Sr2RuAlO6 in Fm-3m, +2% biaxial strain in the (001) plane by rSCAN (remark: not the ground state) => total magnetic moment per atom 0.3 μ_B/atom
tetragonal BaSrFe2O6 in P4/mmm, shear strain of +6.75% between the [001] and [100] directions by vdW-DF => total magnetic moment per atom 0.7 μ_B/atom
Ni8CuAu3 in P-6m2, at 6 GPa by GAM (remark: doubtful) => total magnetic moment per atom 0.3 μ_B/atom
orthorhombic WCo5 in Cmmm by PBEsol+SOC => total magnetic moment per atom 0.8 μ_B/atom
tetragonal FeRh4AuGa2 in P4/mmm, lattice parameters set to FeRh4CuGa2 values by MGGAC => total magnetic moment per atom 0.6 μ_B/atom
tetragonal Mn2NiAl3 in P4/mmm by BLYP => total magnetic moment per atom 0.7 μ_B/atom
tetragonal Rb2MoOCl5 in I4mm by r2SCAN => total magnetic moment per atom 0.1 μ_B/atom
orthorhombic Fe4S5 in Cmcm by PBEsol => total magnetic moment per atom 0.5 μ_B/atom
rhombohedral BaMoF6 in R-3 by PBEsol+SOC => total magnetic moment per atom 0.2 μ_B/atom
TiMoReS6 in P3m1 by rVV10 => total magnetic moment per atom 0.0 μ_B/atom
VS2 in Pa-3, spins up-up-down-down by sX-LDA => total magnetic moment per atom 0.0 μ_B/atom
Co3Al4 in I4/mmm by rVV10 => total magnetic moment per atom 0.4 μ_B/atom
trigonal Co3CuInSb in P3m1 by AM05 => total magnetic moment per atom 0.1 μ_B/atom
LaCrO3 in R-3c by PBEsol => total magnetic moment per atom 0.0 μ_B/atom
Pt10NiPd in P2/m by mBEEF => total magnetic moment per atom 0.1 μ_B/atom
cubic TaNi7 in Fm-3m, ε_[110] = +3%, uniaxial by r2SCAN => total magnetic moment per atom 0.3 μ_B/atom